DFT results

compound; symmetry; case; method; result
CoCu intermetallic; P-6m2, No. 187; (11-20) slab, 4.9 Å thick layer; PBE; magnetic moment 0.9 Bohr magnetons per atom
ordered AlAs0.75P0.25; P-43m, No. 215; -; PBEsol; heat of formation -0.5 eV per atom